Calculated properties

rhombohedral La2CCl (R-3m) was studied in PBEsol, where its electrical resistivity at 300 K equals 36 uOhm cm.